formula  symmetry  system  theory  remark  result
SrAg2Te2  I4/mmm  V_Te^{0} defect, 25-atom cell  HSEsol  -  computed maximum gap around the Fermi energy 1.467 eV; computed gap between the highest occupied and lowest unoccupied levels 1.467 eV
LiSnBr3  -  V_Sn^{0} defect in a sheet, 20-atom cell  HSE03  doubtful  computed maximum gap around the Fermi energy 1.651 eV
PtCuPS2  Cmc21  Co substituting for Pt, 1 in 6  DFT-HSE06  -  computed maximum gap around the Fermi energy 0.668 eV; computed gap between the highest occupied and lowest unoccupied levels 0.000 eV
SrBiVO5  P-1  -  DFT-HSE06  -  computed maximum gap around the Fermi energy 4.162 eV; computed gap between the highest occupied and lowest unoccupied levels 4.162 eV
ordered Hg0.5Zn0.5Se0.5Te0.5  Pm  V_Te^{0} defect (next to 3 Hg and 1 Zn), 24-atom cell  DFT-HSE06  -  computed maximum gap around the Fermi energy 1.008 eV; computed gap between the highest occupied and lowest unoccupied levels 1.008 eV
RbK2Bi  Fm-3m  -  TASK  -  computed maximum gap around the Fermi energy 2.363 eV; computed gap between the highest occupied and lowest unoccupied levels 2.363 eV
K3BiAs6Se12  P-3  neutral Se interstitial, 44-atom cell  DFT-r2SCAN  -  computed maximum gap around the Fermi energy 1.741 eV; computed gap between the highest occupied and lowest unoccupied levels 1.741 eV
3R-CuAlO2  -  -  HISS  -  computed maximum gap around the Fermi energy 4.493 eV; computed gap between the highest occupied and lowest unoccupied levels 4.493 eV
Cd4HgZnS6  P3m1  neutral Hg-on-S antisite (site 5 of 6), 36-atom cell  DFT-HSE06  doubtful: the moment doesn't fit the electron count, so bands are partly filled on this k-mesh  computed maximum gap around the Fermi energy 0.972 eV; computed gap between the highest occupied and lowest unoccupied levels 0.000 eV; net spin magnetisation per cell 1.5 Bohr magnetons; largest local spin magnetic moment μ_spin 0.188 Bohr magnetons
ilmenite NiTiO3  R-3  -  LDA+U  not the ground state  computed maximum gap around the Fermi energy 2.338 eV; computed gap between the highest occupied and lowest unoccupied levels 2.338 eV
LiLaPtSn  F-43m  Ni_Pt defect, 1 in 8  ωB97X  -  computed maximum gap around the Fermi energy 3.938 eV; computed gap between the highest occupied and lowest unoccupied levels 3.938 eV
In2GaAlO6  P1  neutral O vacancy (next to 2 Al and 1 In), 30-atom cell  HSE06@PBE  -  computed maximum gap around the Fermi energy 2.091 eV; computed gap between the highest occupied and lowest unoccupied levels 2.091 eV
ThTa2O7  P-1  V_O^{0} defect (site 4 of 7), 40-atom cell  DFT-HSE06  doubtful  computed maximum gap around the Fermi energy 3.377 eV; net spin magnetisation per cell 0.500 Bohr magnetons; largest local spin magnetic moment μ_spin 0.067 Bohr magnetons
Ca2TiO4  Fddd  Xe_i^{0} defect, 28-atom cell  DD-PBE0  -  computed maximum gap around the Fermi energy 6.347 eV; computed gap between the highest occupied and lowest unoccupied levels 6.347 eV
SrZnCl4  C2/c  Cd_Zn defect, 1 in 4  WC  -  computed maximum gap around the Fermi energy 4.106 eV; computed gap between the highest occupied and lowest unoccupied levels 4.106 eV
ordered Hf0.25Zr0.5Ti0.25S2  P1  -  DD-r²SCANH  -  computed maximum gap around the Fermi energy 1.328 eV; computed gap between the highest occupied and lowest unoccupied levels 1.328 eV
ZnInGaSe3Te  P1  -  GW (G0W0 from r²SCAN)  -  computed maximum gap around the Fermi energy 2.048 eV; computed gap between the highest occupied and lowest unoccupied levels 2.048 eV
Sc3InO6  R-3  Y_Sc defect (site 1 of 2), 1 in 12  TASK  -  computed maximum gap around the Fermi energy 5.632 eV; computed gap between the highest occupied and lowest unoccupied levels 5.632 eV
X2-Sc2SiO5  -  He_i^{0} defect, 32-atom cell  DFT-r2SCAN  -  computed maximum gap around the Fermi energy 5.027 eV; computed gap between the highest occupied and lowest unoccupied levels 5.027 eV
SrPdPt2O6  Cmmm  -  DFT-HSE06  -  computed maximum gap around the Fermi energy 1.599 eV; computed gap between the highest occupied and lowest unoccupied levels 1.599 eV
WCl3Br  C2/m  Te substituting for Br, 1 in 6  HISS  -  computed maximum gap around the Fermi energy 1.289 eV; computed gap between the highest occupied and lowest unoccupied levels 1.289 eV; largest local spin magnetic moment μ_spin 0.769 Bohr magnetons
ordered In0.25Al0.75P0.5Sb0.5  Cmm2  S_Sb defect, 12.5% S  DFT-HSE06  -  computed maximum gap around the Fermi energy 0.459 eV; computed gap between the highest occupied and lowest unoccupied levels 0.000 eV
MgZn2S2Se  Cm  As_S defect (next to 1 Mg and 3 Zn), 1 in 12  GW (G0W0 from r²SCAN)  -  computed maximum gap around the Fermi energy 1.884 eV; computed gap between the highest occupied and lowest unoccupied levels 1.155 eV
MnGa2O4  I-4  Pb substituting for Ga (site 2 of 2), 1 in 10  DFT-HSE06  -  computed maximum gap around the Fermi energy 1.560 eV; computed gap between the highest occupied and lowest unoccupied levels 1.018 eV; net spin magnetisation per cell 24 Bohr magnetons; largest local spin magnetic moment μ_spin 4.263 Bohr magnetons